Calculations on KAg2 (Imma, no. 74) with PBEsol yield a compression modulus of 33 GPa.

With PET-OMat-S (machine-learned potential), we obtain for Ca6AgAuSn4 (I4/mmm, no. 139) a compression modulus of 37 GPa.

Calculations on LaRh2NiB (P4/mmm, no. 123) with MACE-MPA-0 (machine-learned potential) yield a compression modulus of 140 GPa.

With HISS, we obtain for NbIrAgAl (F-43m, no. 216) a compression modulus of 214 GPa.